Computed values

## C15 CaPt2
r²SCAN results
E_f: -1.0 eV atom⁻¹

## Mo2SbP (P-6m2)
LDA results
E_f: -0.2 eV atom⁻¹

## HfC2 (P6/mmm)
r²SCAN results
E_f: 0.7 eV atom⁻¹

## InBN2 (P-4m2)
PBE results
E_f: 0.1 eV atom⁻¹

## Hf3MoAl2N2 (P3m1)
LDA results
remark: doubtful: it includes the strain energy of another functional's geometry
E_f: -1.2 eV atom⁻¹

## antiperovskite Ti3InC (Pm-3m)
r²SCAN results
E_f: -0.7 eV atom⁻¹

## VZrTi2N4 (P4/mmm)
r²SCAN results
E_f: -1.7 eV atom⁻¹

## ScAlN2 (R3m)
PBEsol results
E_f: -1.5 eV atom⁻¹

## ZrMoNb2N4 (P-6m2)
r²SCAN results
E_f: -1.1 eV atom⁻¹

## K3Na5S4 (P-43m)
r²SCAN+D4 results
remark: doubtful: it includes the strain energy of another functional's geometry
E_f: -1.2 eV atom⁻¹

## VMoCSi (P3m1)
PBEsol results
E_f: -0.3 eV atom⁻¹

## scheelite-type lead tungstate (I4_1/a)
LDA results
E_f: -2.2 eV atom⁻¹
measured: formation enthalpy -1122 kJ/mol (298 K)

## NbRh (P6_3/mmc)
PW91 results
E_f: -0.1 eV atom⁻¹

## HfNb2N3 (I4/mmm)
PBEsol results
E_f: -1.4 eV atom⁻¹

## HfPd2Si2 (I4/mmm)
LDA results
E_f: -0.8 eV atom⁻¹

## Hf3TiN4 (Pm-3m)
PET-OMat-S (machine-learned potential) results
E_f: -1.8 eV atom⁻¹

## ZnCu2Ge (Fm-3m)
PBEsol results
E_f: 0.1 eV atom⁻¹

## GaAl2N3 (I-4m2)
PBEsol results
E_f: -1.2 eV atom⁻¹

## CuAu-type NbIr
PBE results
E_f: -0.5 eV atom⁻¹

## K4IF3 (Pm-3m)
PBE results
E_f: -2.2 eV atom⁻¹

## ZrNbC (R3m)
LDA results
E_f: -0.6 eV atom⁻¹

## Zr3CN (R3m)
PET-OMat-S (machine-learned potential) results
E_f: -1.1 eV atom⁻¹

## HfZrCAs (P3m1)
PBE results
E_f: -0.8 eV atom⁻¹

## chalcopyrite GaAlAs2 (I-42d)
LDA results
remark: doubtful: it includes the strain energy of another functional's geometry
E_f: -0.4 eV atom⁻¹

## HfBe7 (P-6m2)
r²SCAN results
remark: doubtful: it includes the strain energy of another functional's geometry
E_f: 0.3 eV atom⁻¹

## AlBNSb (R3m)
LDA results
E_f: -0.3 eV atom⁻¹

## HfNbTiN3 (I4mm)
PBEsol results
E_f: -1.6 eV atom⁻¹

## Ga2AlNP2 (Imm2)
PBEsol results
E_f: -0.5 eV atom⁻¹

## TiWN (P3m1)
r²SCAN results
E_f: -0.9 eV atom⁻¹

## AlGa3P4 (P-43m)
PET-OMAD-S (machine-learned potential) results
E_f: -0.4 eV atom⁻¹

## Ta3NbC2 (P3m1)
PET-MAD-S 1.6 (machine-learned potential) results
E_f: -0.7 eV atom⁻¹

## Nb3TaN4 (P-6m2)
PET-OMat-S (machine-learned potential) results
E_f: -1.1 eV atom⁻¹